HSE06 predicts that Na in an interstitial position in α-quartz silica (charge 0, spin 1/2, about C1 symmetry, nucleus: O with 2 Si at 1.60 to 1.71 Å and 1 Na at 2.34 Å, 1.71 Å from the atom with the most spin) (remark: this charge is never the stable one) has a ¹⁷O isotropic hyperfine coupling constant of -24.0 MHz, an anisotropic ¹⁷O hyperfine coupling constant b (A∥ = a + 2b) of -2.67 MHz, a ¹⁷O C_Q of -5.36 MHz, an EFG asymmetry parameter η of 0.64, a site spin magnetisation (Voronoi-cell integration) of 0.021 electrons and a PAW-sphere s spin population of the atom of 0.003 electrons.
r2SCAN with semicore states gives an In atom (bonded to 5 O at 2.04 to 2.24 Å) in In2O3 with an amorphous structure (undefected host, quenched structure no. 1) (remark: such values missed their lab check, which had only other elements; a learned potential made the glass) a ¹¹⁵In nuclear quadrupole coupling constant (C_Q) of 327 MHz.
B2GP-PLYP-D3(BJ)//ωB97X-D3(BJ) gives the gas-phase dissociation AlMe2(PH3) → AlMe(PH3) + CH3 (remark: not checked against measurements) a BDE(0 K) of 2.13 eV.
ωB97M-V//ωB97X-D3(BJ) predicts that the reaction RuI(CO)2(g) + e⁻ → RuI(CO)⁻(g) + CO(g) (remark: not checked against measurements) has a thermodynamic energy threshold E_thr at 0 K of -0.63 eV.
ωB97M-V//PBE0-D3(BJ) gives the gas-phase reaction Fe(C6H6)(cod) → Fe(C6H6) + cod (cod: 1,5-cyclooctadiene) (remark: not checked against measurements; the functionals disagree widely; spin-contaminated) a bond dissociation enthalpy at 298 K of 201.2 kJ mol⁻¹, a G(products) − G(reactants) at 298 K and 1 bar of 137 kJ mol⁻¹, a G(products) − G(reactants) at 500 K and 1 bar of 93 kJ mol⁻¹ and a G(products) − G(reactants) at 700 K and 1 bar of 50 kJ mol⁻¹.
TASK on r2SCAN geometries predicts that Ge (Fd-3m) with Bi on 0.463% of the Ge sites (2.0×10²⁰ cm⁻³) (periodic array of neutral dopants, at the undoped r2SCAN lattice, no spin-orbit coupling, conduction band edge taken at L) (remark: not checked against measurements) has a number of delocalised electrons contributed per dopant of 1.
scalar-relativistic Hartree-Fock predicts that an isolated pair of neutral He and Hg atoms (lowest electronic state found, relative to the separate atoms) (remark: not checked against measurements) has an interaction energy ΔE_int at 2.4 Å of 0.385 eV, an interaction energy ΔE_int at 2.6 Å of 0.225 eV, an interaction energy ΔE_int at 2.8 Å of 0.131 eV and an interaction energy ΔE_int at 3 Å of 0.076 eV.
HSE06 (partly with r2SCAN force constants) + T-matrix and Boltzmann transport gives P replacing O in wurtzite zinc oxide (1 × 10²⁰ cm⁻³ neutral defects, each with 1 unpaired spin) (remark: the same calculation in r2SCAN missed its lab check; leaves out scattering by the defect's spin or reorientation; the change in the bonds probably reaches beyond the atoms calculated) an average inverse phonon lifetime due to defects at 1.5 THz of 21 ns⁻¹, an average inverse phonon lifetime due to defects at 2 THz of 81 ns⁻¹, an average inverse phonon lifetime due to defects at 3 THz of 80 ns⁻¹ and an average inverse phonon lifetime due to defects at 4 THz of 62 ns⁻¹.
r2SCAN+rVV10 predicts that polar orthorhombic (Pca21) Hf0.5Zr0.5O2 with Y on 12.5% of the cation sites, Ti on 6.25% of the cation sites and compensating vacancies on 3.12% of the O sites (stress-free, one quasi-random Hf13Zr13Y4Ti2O62 cell) has a density ρ of 7.603 g/cm³ and an effective polar optical phonon frequency of 289 cm-1.
rev-vdW-DF2 gives the elementary step cyclo[CH2CH2CHCHCH]* → CpH* + H* over Cu(111) (remark: this method missed its lab check) an activation energy from the adsorbed reactant of 0.62 eV.
r2SCAN+rVV10 gives a t-phase (P42/nmc) ZrO2(100) capacitor with shorted top and bottom W(110) electrodes (8 cation planes thick, clamped to the polar phase's lattice, pseudocubic indices, fourfold axis in the plane along the polar phase's long axis, bcc W strained to fit the film, abrupt single-domain model, at the narrower of its two interfaces) (remark: not checked against measurements) a 2D density of O(film)···W(electrode) close contacts of 17.5 per nm², a shortest contact distance between film O and electrode W atoms of 2.07 Å, an average O(film)–W(electrode) contact distance of 2.18 Å, a 2D density of Zr(film)···W(electrode) close contacts of 30.0 per nm², a shortest contact distance between film Zr and electrode W atoms of 2.89 Å and an average Zr(film)–W(electrode) contact distance of 3.37 Å.
CCSD(T)//ωB97X-D3(BJ) predicts that the gas-phase dissociation C3H8 → iPr + H (parent molecule: propane) (remark: not checked against measurements) has a BDE(0 K) of 4.16 eV.